First-principles data

HSE06+D3 predicts that Al<sub>2</sub>Se<sub>5</sub> [C2/m] (under 4.5 GPa pressure) has a V/N of 21.7 Å3/atom. MACE-MPA-0 (machine-learned potential) gives F<sub>6</sub>MgV [C2/m] (C2/m-ordered, unlike-pair fraction 56%) a V/N of 15.1 Å3/atom. GGA-PBEsol gives La<sub>4</sub>Zn<sub>3</sub> [R-3] a V/N of 25.9 Å3/atom. SevenNet-0 (machine-learned potential) predicts that ScBi3Ru2O9 [C2/m] (at 5 GPa) has a V/N of 13.0 Å3/atom. r²SCAN gives In<sub>2</sub>Ir<sub>2</sub>NiSiTi<sub>3</sub> [Amm2] a V/N of 15.6 Å3/atom. r²SCAN predicts that KRb5Au2Br4 (potassium rubidium gold bromide) [C2/m, no. 12] has a V/N of 40.9 Å3/atom. OFR2 predicts that ScTe4 [P4/mcc] has a V/N of 30.7 Å3/atom. r²SCAN gives zinc-blende magnesium selenide (under biaxial strain of -3% in the (001) plane) a V/N of 25.6 Å3/atom.